First-principles data

The etch step (*N)2(*NH)Si(CH3) + HF(g) + H2O(g) → (*N)2SiF(CH3)···*NH2 + H2O(g) (HF adding across the Si-N back bond (to *NH), with H2O as the proton's relay) on NH2/NH-terminated β-Si3N4(0001) (6.0 NH2/nm², 6.0 NH/nm²) (simulation cell of 1.50 nm²) was studied in HSE06-D3(BJ)//r2SCAN+rVV10, where its computed electronic band gap of the thin slab prior to the step, with surface states included equals 4.18 eV, its slab HOMO energy vs. vacuum before the reaction step equals -4.92 eV, its slab conduction band minimum (CBM) including surface states, relative to vacuum, before reaction equals -0.74 eV, its computed thin-slab band gap including surface states after the reaction step and removal of any gaseous product equals 4.26 eV, its vacuum-referenced energy of the slab's highest occupied state after reaction and desorption of any volatile product equals -5.07 eV and its slab LUMO energy vs. vacuum after reaction, with any gas-phase product removed equals -0.81 eV.
Within HSE06-D3(BJ)//r2SCAN+rVV10, the reaction O-GeF3* + H2O → O-GeF2(OH)* + HF (co-reactant's ligand exchange; following O-H* + GeF4 → O-GeF3* + HF; the grafted Ge is bonded to one O of the surface) on α-cristobalite SiO2(101) with 4.9 single silanols per nm² (1.63 nm² cell) is found to have a computed thin-slab band gap with surface states for the starting surface of 6.89 eV, a slab HOMO energy vs. vacuum before reaction of -9.24 eV, a lowest unoccupied orbital energy of the unreacted slab on the vacuum scale of -2.35 eV, a computed thin-slab Eg at the TS including surface states of 7.67 eV, a computed thin-slab band gap including surface states after the reaction and removal of any gaseous product of 7.31 eV and an E_HOMO − E_vac of the slab after the reaction step with any gaseous product removed of -9.19 eV.